Computed values

| compound | space group | system | method | remark | result |
|---|---|---|---|---|---|
| FePTe3 | C2/m | sheet, 2 layers | RPBE | doubtful | density of states within about 0.2 eV of the Fermi energy 0.694 states/eV per atom |
| RuNi | P4/mmm | (110) surface, 5.5 Å film | PBE | - | density of states within about 0.2 eV of the Fermi energy 1.680 states/eV per atom |
| W2MoSi6 (100) surface | C2/m, #12 | 7.8-Å-thick slab | r2SCAN+SOC | - | density of states within about 0.2 eV of the Fermi energy 0.481 states/eV per atom |
| fluorite-type PtAl2 | Fm-3m | (110) surface, 16.8 Å film | PBE | - | density of states within about 0.2 eV of the Fermi energy 0.460 states/eV per atom |
| FePtNi2 | Imma | (110) surface, 4.2 Å film | PBEsol | - | density of states within about 0.2 eV of the Fermi energy 1.099 states/eV per atom; electron spin polarization in an energy window around EF -70.52 %; maximum site-projected spin moment 2.975 μ_B |
| MoCo2B4 | - | slab cut parallel to the (001) plane, about 12 Å thick, with ruthenium in place of the outermost cobalt | WC | - | density of states within about 0.2 eV of the Fermi energy 0.341 states/eV per atom |
| NiAs-type SnCu | P63/mmc | - | WC | - | density of states within about 0.2 eV of the Fermi energy 0.315 states/eV per atom; mean Fermi speed 11.91 10⁵ m/s |
| CoAl | R-3m | (10-11) surface, 4.7 Å film | PBE | - | density of states within about 0.2 eV of the Fermi energy 0.623 states/eV per atom; maximum site-projected spin moment 1.475 μ_B |
| MoSi2-type Ti2Zn | - | - | PBEsol | - | density of states within about 0.2 eV of the Fermi energy 0.976 states/eV per atom; mean Fermi speed 2.778 10⁵ m/s |
| LuLa (11-20) surface | P-6m2, #187 | 7.1-Å-thick slab | PBEsol | doubtful | density of states within about 0.2 eV of the Fermi energy 1.467 states/eV per atom |
| krutaite (CuSe2) | - | (001) surface, 6.0-Å-thick slab | PBE | - | density of states within about 0.2 eV of the Fermi energy 0.824 states/eV per atom |
| ScCd3 | - | slab cut parallel to the (0001) plane, about 7 Å thick, with magnesium in place of the outermost cadmium | PBE | doubtful | density of states within about 0.2 eV of the Fermi energy 0.826 states/eV per atom |